Computed values

AlSc2Zn16 (R3m)
functional: DFT-r2SCAN
bulk resistivity times mean free path along the axis where the product is largest: 22.3 ×10⁻¹⁶ Ω m²

Ba3YbRu2O9 (P63/mmc)
functional: DFT-r2SCAN
color coordinate L*: 50
color coordinate a*: -2
b*: -2
CIELAB chroma C*: 3

(H3O)2SiF6·2H2O (P21/c)
functional: r2SCAN+rVV10
B/G: 2.67
longitudinal wave speed cL: 3.69 km/s
speed of sound (transverse waves): 1.84 km/s
average speed of sound: 2.07 km/s
T_Debye: 303 K
glass limit of κ_lat: 1.0 W/(m K)

MoO6Sn2 (P42/mnm)
functional: r2SCAN+U
effective mass of conduction electrons within the a–b plane: 42 m0
c-axis electron effective mass: 12 m0

Sn3Th5 (P63/mcm)
functional: DFT-r2SCAN
N(EF) with SOC: 0.56 per eV per atom

Ga2Mg3Zn4 (C2/m)
functional: DFT-r2SCAN
real permittivity ε′ at 633 nm: 1.5
imaginary part of the dielectric function at 633 nm: 44

thallium sesquioxide (Tl2O3) (Ia-3)
functional: DFT-r2SCAN
R(450 nm): 20 %
R(550 nm): 21 %
R(633 nm): 21 %
R(650 nm): 21 %

Ni2Se3 (R-3c)
functional: DFT-r2SCAN
plasma energy ħω_p: 2.89 eV
rms electron group velocity at EF: 3.35 ×10⁵ m/s
figure of merit ρ0λ: 21.0 ×10⁻¹⁶ Ω m²
lowest free-carrier plasma energy: 2.86 eV
ħω_p (max): 2.95 eV
ρ0λ along the best axis: 20.7 ×10⁻¹⁶ Ω m²